Simulation summary

We ran DFT (PBEsol) on alpha-TiAu and found that its lattice constant a is 3.307 Å and its lattice constant c is 6.010 Å. When it is measured, a = 3.33 Å (TiCu type (B11), room-temperature phase).
When cubic rocksalt (B1) AlN with zinc and silicon substituting 12.5% and 12.5% of the cations, respectively (σ = 0, single SQS configuration, Al36Zn6Si6N48) is calculated with r2SCAN meta-GGA (remark: not checked against measurements), the lattice constant a is 4.056 Å.
We ran r2SCAN meta-GGA on polar orthorhombic (Pca2_1) Hf0.5Zr0.5O2, La on 6.25% of cation sites, Al on 6.25% of cation sites, compensating O vacancies on 3.12% of O sites (σ = 0, single SQS configuration, Hf14Zr14La2Al2O62) (remark: not checked against measurements; the polar phase is strongly distorted) and found that its lattice constant a is 5.278 Å, its lattice constant b is 5.075 Å and its lattice constant c is 5.116 Å.
We ran DFT-LDA on wurtzite Al0.67Sc0.33N containing 8.33 at.% lanthanum relative to total cations ((0001) film, ε_xx = ε_yy = -1%, single SQS cell (Al28Sc16La4N48)) (remark: not checked against measurements) and found that its lattice constant a is 3.275 Å and its lattice constant c is 5.085 Å.